Calculations on Ca<sub>9</sub>Al<sub>4</sub> (space group I4/m) with r2SCAN meta-GGA yield a DOS at E<sub>F</sub> of 0.78 per eV per atom.

Calculations on Pt<sub>2</sub>Ag<sub>5</sub> (space group C2/m) with r2SCAN meta-GGA yield a DOS at E<sub>F</sub> of 0.27 per eV per atom.

With r2SCAN meta-GGA, we obtain for La3CeNd2N6 (space group C2/m) a DOS at E<sub>F</sub> of 0.24 per eV per atom.

With r2SCAN meta-GGA, we obtain for Ba<sub>2</sub>Pd<sub>4</sub>AuSb<sub>3</sub> (space group P-4m2) a DOS at E<sub>F</sub> of 0.46 per eV per atom.

With r2SCAN meta-GGA, we obtain for RuAgP (space group P4/nmm) a DOS at E<sub>F</sub> of 0.17 per eV per atom.

With r2SCAN meta-GGA, we obtain for Zr<sub>4</sub>Nb<sub>2</sub>C<sub>3</sub>Bi<sub>3</sub> (space group C2/c) a DOS at E<sub>F</sub> of 0.51 per eV per atom.

With r2SCAN meta-GGA, we obtain for Y2Nb2Ge2C (space group I4/mmm) a DOS at E<sub>F</sub> of 0.52 per eV per atom.

Calculations on Ca<sub>2</sub>ZrPt<sub>4</sub>Ga<sub>3</sub> (space group P-4m2) with r2SCAN meta-GGA yield a DOS at E<sub>F</sub> of 0.51 per eV per atom.

With r2SCAN meta-GGA, we obtain for Ca<sub>2</sub>Rh<sub>2</sub>ZnAl (space group Ibam) a DOS at E<sub>F</sub> of 0.43 per eV per atom.

Calculations on Hf5Sn4 (space group P63/mcm) with r2SCAN meta-GGA yield a DOS at E<sub>F</sub> of 0.41 per eV per atom.

With r2SCAN meta-GGA, we obtain for Ca<sub>2</sub>Rh<sub>4</sub>GaAs<sub>3</sub> (space group P-4m2) a DOS at E<sub>F</sub> of 0.43 per eV per atom.

With r2SCAN+rVV10, we obtain for Rb<sub>3</sub>Tl<sub>2</sub>PaSe<sub>6</sub> (space group C2/m) a DOS at E<sub>F</sub> of 0.26 per eV per atom.

With r2SCAN+rVV10, we obtain for PdAu<sub>2</sub>Bi<sub>4</sub> (space group C2/m) a DOS at E<sub>F</sub> of 0.51 per eV per atom.

Calculations on Ca<sub>3</sub>Rh<sub>2</sub>H (space group C2/c) with r2SCAN meta-GGA yield a DOS at E<sub>F</sub> of 0.22 per eV per atom.

Calculations on Y3Co2Ni (space group P4/mmm) with r2SCAN meta-GGA yield a DOS at E<sub>F</sub> of 0.42 per eV per atom.

Calculations on TmCo2Si2 (space group I4/mmm, #139) with r2SCAN meta-GGA yield a DOS at E<sub>F</sub> of 0.40 per eV per atom.

With r2SCAN meta-GGA, we obtain for HoCu4Au (space group F-43m, #216) a DOS at E<sub>F</sub> of 0.53 per eV per atom.

With r2SCAN meta-GGA, we obtain for Pt<sub>7</sub>Ag (space group Fm-3m) a DOS at E<sub>F</sub> of 1.24 per eV per atom.

With r2SCAN meta-GGA, we obtain for TiCrRuGa (space group F-43m) a DOS at E<sub>F</sub> of 0.040 per eV per atom.

Calculations on PdCuZn (space group P2<sub>1</sub>/m) with r2SCAN meta-GGA yield a DOS at E<sub>F</sub> of 0.34 per eV per atom.

With r2SCAN meta-GGA, we obtain for YMnPt<sub>6</sub> (space group P4/mmm) a DOS at E<sub>F</sub> of 0.83 per eV per atom.

Calculations on Pd<sub>6</sub>SnTeS (space group I4mm) with r2SCAN meta-GGA yield a DOS at E<sub>F</sub> of 0.51 per eV per atom.

With r2SCAN meta-GGA, we obtain for TiV<sub>2</sub>Al (space group F-43m) a DOS at E<sub>F</sub> of 0.83 per eV per atom.

Calculations on La5Bi4Se (space group Immm) with r2SCAN+rVV10 yield a DOS at E<sub>F</sub> of 0.30 per eV per atom.

Calculations on Au<sub>7</sub>In<sub>2</sub>SnBi<sub>2</sub> (space group C2/m) with r2SCAN meta-GGA yield a DOS at E<sub>F</sub> of 0.38 per eV per atom.

With r2SCAN meta-GGA, we obtain for VAu<sub>6</sub>Zn (space group P4/mmm) a DOS at E<sub>F</sub> of 0.35 per eV per atom.

Calculations on Cu<sub>2</sub>RhGa (space group F-43m) with r2SCAN meta-GGA yield a DOS at E<sub>F</sub> of 0.44 per eV per atom.

With r2SCAN meta-GGA, we obtain for NbFeGe (space group P4/nmm) a DOS at E<sub>F</sub> of 0.40 per eV per atom.

Calculations on LaMgCu<sub>17</sub> (space group R3m) with r2SCAN meta-GGA yield a DOS at E<sub>F</sub> of 0.31 per eV per atom.

Calculations on RhAg<sub>7</sub> (space group Fm-3m) with r2SCAN meta-GGA yield a DOS at E<sub>F</sub> of 0.39 per eV per atom.

With r2SCAN meta-GGA, we obtain for Au<sub>2</sub>Sn (space group I4/mmm) a DOS at E<sub>F</sub> of 0.29 per eV per atom.

With r2SCAN meta-GGA, we obtain for Pd<sub>9</sub>Au<sub>2</sub>Sb (space group P4/mmm) a DOS at E<sub>F</sub> of 0.75 per eV per atom.